Simulation summary

Ga-Zn-O in the amorphous phase (Ga:Zn at. ratio 5:1), Ga atom (with a share of the trapped electrons; neighbours O at 1.84, 1.89 and 1.92 Å; nearest metal Ga at 2.45 Å; 1.56 Å from the defect) at an O vacancy (charge 0; the missing O was bonded to 2 Ga and 1 Zn; nearest metals Ga at 1.6 Å, Ga at 1.6 Å, Zn at 2.3 Å, Ga at 2.9 Å and Ga at 3.2 Å) / LAK on r2SCAN geometries (remark: such values missed their lab check; a learned potential made the glass) / nuclear quadrupole coupling constant C_Q of ⁷¹Ga 21.5 MHz / electric field gradient asymmetry parameter 0.58